Calculated properties

TPSS run on CrFeAl2Ge2 (P-4m2) finished: net magnetization = 0.48 μB/atom
HSEsol run on calcite-type FeBO3 (remark: not the ground state) finished: net magnetization = 1.00 μB/atom
LAK run on Fe2WHf (Pmmm), in the HfWRu2 lattice finished: net magnetization = 0.89 μB/atom
PBE run on MnTa (Cmmm) finished: net magnetization = 0.30 μB/atom
PBE run on FeLaS3 (R3m) finished: net magnetization = 0.00 μB/atom
r2SCAN run on ordered FeSe0.25Te0.75 (P-6m2) finished: net magnetization = 1.12 μB/atom
r2SCAN run on Cr4Ir2O9F2 (C2/m) finished: net magnetization = 0.59 μB/atom
PBEsol run on MoNiBa2Se6 (Fm-3m), at 1.5 GPa (remark: doubtful) finished: net magnetization = 0.14 μB/atom
PBE run on MnSrSO2 (P4/mmm) (remark: not the ground state) finished: net magnetization = 0.67 μB/atom
PBE run on Pb4Mn4Ca3 (I-42m) finished: net magnetization = 0.00 μB/atom
r2SCAN run on VHgF4 (I4_1md) finished: net magnetization = 0.00 μB/atom
PBE run on AlMn2B2 MAB phase finished: net magnetization = 0.15 μB/atom